First-principles data

r²SCAN run on tetragonal Na4 Np1 O5 [I4/m], evaluated at temperature T = 600 K finished: lattice thermal conductivity within one 100 nm grain (a) = 1.8 W/(m K), lattice thermal conductivity within one 100 nm grain (b) = 1.8 W/(m K), lattice thermal conductivity within one 100 nm grain (c) = 2.8 W/(m K)
r2SCAN+rVV10 run on BaP [Pbca], at 300 K finished: lattice thermal conductivity within one 100 nm grain (a) = 2.2 W/(m K), lattice thermal conductivity within one 100 nm grain (b) = 1.9 W/(m K), lattice thermal conductivity within one 100 nm grain (c) = 1.1 W/(m K)